First-principles data

With MS-PBEl, we obtain for BaMgN$_4$ in C2 a density of states within about 0.4 eV of the Fermi level of 0.533 states/eV per atom.
With PBEsol0, we obtain for Ba$_4$N$_2$FCl in R$\bar{3}$m a lowest optical phonon at the zone centre (negative if imaginary) of 27.95 cm⁻¹.